Calculated properties

orthorhombic ordered Hg0.6Zn0.4Te [Imm2, orthorhombic], (100) slab, t_film = 6.7 Å / optB88-vdW (remark: doubtful: it includes the strain energy of another functional's geometry) / surface energy: 0.30 J/m²
orthorhombic Fr2Pd3Te4 [Fmmm, orthorhombic], substitutional Ba impurity at the Fr site, 1-in-8 replacement / PET-MAD-S 1.6 (machine-learned potential) / substitution energy: -0.98 eV
orthorhombic Al2CuNi2Ti [Amm2, orthorhombic], (010) slab, t_film = 4.2 Å / DFT (r2SCAN) / density of states within about 0.2 eV of the Fermi level: 0.720 states/eV per atom
In5GaSe6 [P3m1], neutral Ga-on-In antisite (site 4 of 5), 36-atom cell / rVV10 / computed gap between filled and empty levels: 0.000 eV